DFT results

Crystal, Space group, System, Method, Remark, Result
low-cristobalite SiO₂(101) carrying 4.9 single silanol (≡Si–OH) sites per nm², -, "etch step (*O)3Ti(OH) + HCl(g) → (*O)3TiCl + H2O(g) (HCl replacing OH; Ti in place of the reacting Si atom), 1.63 nm² cell", rev-vdW-DF2//r2SCAN+rVV10, not checked against measurements, "adsorption energy before reaction (negative if bound) -0.39 eV; reaction energy (from the separated reactants to the separated products) -0.23 eV; reaction energy (from the separated reactants to the adsorbed products, before desorption) -0.81 eV; desorption energy of the gaseous product 0.58 eV"
InGaZnO4, P2/m, "Ga on Zn's site next to Li on Zn's site, with its cations ordered, in its lowest form at each charge", HSE, the supercell may bias an open shell's anisotropy; not checked against measurements, transition level above the valence band top at a hydrostatic volume change of -1.5% (+1/0) 0.228 eV; transition level above the valence band top at a hydrostatic volume change of +1.5% (+1/0) 0.362 eV; transition level above the valence band top at -2% biaxial strain in the (001) plane (+1/0) 0.452 eV; transition level above the valence band top at +2% biaxial strain in the (001) plane (+1/0) 0.139 eV; transition level above the valence band top at -1% strain under uniaxial stress along [100] (+1/0) 0.306 eV; transition level above the valence band top at +1% strain under uniaxial stress along [100] (+1/0) 0.288 eV
amorphous Ga-Zn oxide (Ga:Zn = 1:5), -, "Zn atom (bonded to 4 O; 3.42 Å from the defect) at an O vacancy holding two H (charge 0; as two H on metals; the missing O was bonded to 4 Zn; nearest metals Zn at 1.7 Å, Zn at 1.8 Å, Zn at 2.8 Å, Zn at 2.9 Å and Zn at 3.7 Å)", HSE06 on r2SCAN geometries, such values missed their lab check; a learned potential made the glass, quadrupole coupling C_Q of ⁶⁷Zn -15.6 MHz
the gas-phase ion-pair formation e⁻ + CH2CN → CH2C⁻ + N⁺ + e⁻, -, parent molecule: cyanomethyl radical, r2SCAN-D4//ωB97X-D3(BJ), not checked against measurements, thermochemical threshold energy at 0 K 20.72 eV
polar o-ZrO₂ co-doped on the cation sublattice with La (12.5%) and Nb (12.5%), -, "stress-free, one quasi-random Zr24La4Nb4O64 cell", r2SCAN+rVV10, the polar phase is strongly distorted, effective coordination number of La 7.2; mean bond length of La 2.400 Å; effective coordination number of Zr 6.3; mean bond length of Zr 2.140 Å; effective coordination number of Nb 5.3; mean bond length of Nb 1.971 Å
zincblende GaN with 25% Sb cation substitution, -, "stress-free, one quasi-random Ga36Sb12N48 cell", GGA-PBEsol, the same calculation in HSE06 missed its lab check, computed band gap (counting any defect levels) 0.50 eV
W-O bond breaking by HCl(aq) in WO₃ modeled as a WO₂(OH)-OWO₂OH cluster, -, "3 further explicit waters, etchant at 1 mol/L, its parts already together, a path on which the metal first binds the new group", ωB97M-V/SMD//B3LYP-D4, "this method missed its lab check; the change with temperature is unreliable; rough, as its top isn't a saddle; the metal has fewer neighbors than in many solids, so may react far more easily than its film; the metal may hold too few waters; ωB97M-V's barriers on metals are below measured ones; forms with a further bridge, which can be much lower, were left out", "Gibbs energy barrier at 80 °C (largest rise from the reactants or any minimum reached first) 56.8 kJ/mol; log10 of the Eyring rate per bond in s⁻¹ (80 °C, 1 mol/L of preassociated etchant) 4.5"
C, Fd-3m, Cu on C's site, r²SCAN, -, Bader charge of the Cu atom (defect charge +2) 0.71 e; Bader charge of the Cu atom (defect charge 0) 0.67 e; Bader charge of the Cu atom (defect charge -1) 0.63 e; Bader charge of the Cu atom (defect charge -2) 0.55 e
elementary step CH₂CH* + * → CH₂C* + H* on Ru(0001), -, -, rev-vdW-DF2, -, C-H distance in the transition state (breaking bond) 1.52 Å; magnitude of the transition state's imaginary frequency (rigid slab) 733 cm-1; net Bader charge on the adsorbate in the transition state -0.49 e; zero-point correction to the forward barrier -0.09 eV
isolated slab with 5 metal-atom layers built from bulk non-polar Pbcn HfO₂ in the (111) orientation, -, "indexed on a 4.9 × 5.7 × 5.2 Å cell, bare", r2SCAN+rVV10, not checked against measurements, mean bond length of O bound to 2 cations (at the surface) 1.98 Å; mean Bader charge of O bound to 2 cations (at the surface) -1.26 e; mean bond length of O bound to 3 cations (at the surface) 2.12 Å; mean Bader charge of O bound to 3 cations (at the surface) -1.35 e
polar orthorhombic (Pca21) Hf₀.₅Zr₀.₅O₂ with Mg on 6.25% of the cation sites and compensating vacancies on 3.12% of the O sites, -, "(111) film at +2% biaxial strain, one quasi-random Hf15Zr15Mg2O62 cell, single domain, axis 1 the long one and 3 along the polarization as counted from fluorite", r²SCAN, not checked against measurements, piezoelectric constant e33 -0.71 C/m²; piezoelectric constant e31 -1.57 C/m²; piezoelectric constant e32 -1.38 C/m²; piezoelectric constant e15 -0.08 C/m²; piezoelectric constant e24 0.74 C/m²
gaseous TaCl2(OMe)⁺, -, "doublet, cation of: dichloro(methoxo)tantalum", ωB97X-D3(BJ), -, Ta-Cl distance (center to ligand) 2.225 Å; Ta-O distance 1.790 Å; Cl-Ta-Cl angle 123 degrees; Cl-Ta-O angle 118 degrees